Calculated properties

## Ga₃V₂Ti (No. 65)
DFT-PBEsol results
remark: without LO-TO splitting
highest zone-center phonon frequency: 314 cm-1